DFT results

Formula  Space group  System  Theory  Remark  Cleavage energy [J m-2]
GaInSeTe  R3m  2D sheet, 3 ML  PET-MAD-S 1.6+D3(BJ) (machine-learned potential)  -  0.30
TiSSe  P3m1  sheet, 3 layers  PBE+D3(BJ)  -  0.56
BiSb3SeTe5  Cm  2D sheet, 2 ML  PET-OMat-S+D3(BJ) (machine-learned potential)  -  0.41
As2S3  P-1  sheet, 1 layer  PBE+D3(BJ)  -  0.33
alpha-SnO  P4/nmm  sheet, 4 layers  vdW-DF-C09  -  0.62
SnVSe4  C2/m  2D sheet, 2 ML  PBE+D3(BJ)  -  0.46
In3Se2S  Cm  2D sheet, 1-layer-thick film  PBEsol+D3  -  0.40
InAuSe2  R3m  2D sheet, 1-layer-thick film  PBE+D3(BJ)  -  0.37
Mo3WO12  Amm2  2D sheet, 2 ML  rev-vdW-DF2  -  0.28
plumbous bromide  P6_3mc  2D sheet, 1-layer-thick film  rev-vdW-DF2  -  0.17
CaBiS2F  P4/nmm  sheet, 1 layer  PBE+D3(BJ)  -  0.66
molybdenum sulfoselenide  C2/m  2D sheet, 1-layer-thick film  PBE+D3(BJ)  -  0.53
SbGaSe2Te  R3m  2D sheet, 1-layer-thick film  MACE-MPA-0 (machine-learned potential)  doubtful: it includes the strain energy of another functional's geometry  0.01
1T-TiSe2  P-3m1  sheet, 2 layers  r²SCAN+D3(BJ)  -  0.43
carbon  R-3m  2D sheet, 3 ML  rVV10  -  0.43
SnZrSe4  P2/m  2D sheet, 2 ML  PBE+D3(BJ)  -  0.41